ZrO₂ in the polar orthorhombic (Pca2₁) phase with anion-site N (3.12%) and compensating vacancies on 1.56% of the O sites, (111) film, biaxial strain of -2%, Zr₃₂O₆₁N₂ cell, uniform switching in which the structure passes through the tetragonal phase by DFT (r2SCAN) (remark: the same calculation in r2SCAN+rVV10 missed its lab check; real films switch at far lower fields) -> intrinsic coercive field from the maximum slope of the switching path, forward 8.2 MV/cm, intrinsic coercive field from the maximum slope of the switching path, backward 5.2 MV/cm
polar orthorhombic (Pca21) ZrO2 with Be on 3.12% of the cation sites and compensating vacancies on 1.56% of the O sites, (111) film at -2% biaxial strain, one quasi-random Zr31BeO63 cell, uniform polarization reversal with oxygen crossing the cation planes, through Pbcm by DFT (r2SCAN) (remark: the same calculation in r2SCAN+rVV10 missed its lab check; real films switch at far lower fields) -> intrinsic coercive field from the maximum slope of the switching path, forward 20.2 MV/cm, intrinsic coercive field from the maximum slope of the switching path, backward 12.8 MV/cm